First-principles data

## sapphire (Al2O3), complex formed by Zn at the Al position and Zn at the Al position, lowest formation energy configuration for each q
HSEsol results
remark: not checked against measurements
relaxation volume (charge -1, Fermi level at the valence band top): 9.1 Å³
relaxation volume (charge -1, Fermi level at the conduction band bottom): 1.2 Å³

## additional N atom in a-Ru80P20, in one cell, at the highest saddle of the easiest endless path, with nearby atoms Ru 1.92, Ru 1.92, Ru 1.99, Ru 2.31, Ru 2.45 Å away, without zero-point energy
RPBE on rescaled r²SCAN geometries results
remark: not checked against measurements; for H in metallic glasses such barriers are mostly above the measured ones; a learned potential made the glass
activation energy of permeation (per atom, from N2 gas): 1.96 eV
activation energy of diffusion: 0.97 eV

## amorphous InGaZnO4 with a low mass density of 5.53 g cm⁻³, Zn atom (bonded to 4 O; 2.45 Å from the defect) at an O vacancy with one H 4.3 Å away (charge +1; as H on metal; the missing O was bonded to 3 Ga and 1 Zn; the metals nearest to the vacant site are Ga at 2.1 Å, Zn at 2.2 Å, Ga at 2.4 Å, Ga at 2.5 Å and Ga at 3.1 Å)
DFT-r2SCAN results
remark: not checked against measurements; a learned potential made the glass; the structure isn't a minimum in HSE06; without the cell's charged background, about 0.2 eV higher per unit of positive charge; with the core hole its sign may differ
initial-state Zn 1s binding-energy shift (relative to its element's mean in the defect-free film): 0.01 eV
initial-state Zn 1s binding-energy shift (relative to the same atom without the defect): 0.13 eV

## O occupying an interstitial site under the (131) surface of TiSi2 in the C54 structure with mixed Si/Ti termination, cell axes ordered a < b < c, 1.4 O/nm², most stable subsurface site (0–2.15 Å)
rev-vdW-DF2 results
remark: run without spin, though it may be magnetic
largest displacement of a host atom: 1.19 Å
strain energy of the host lattice: 1.24 eV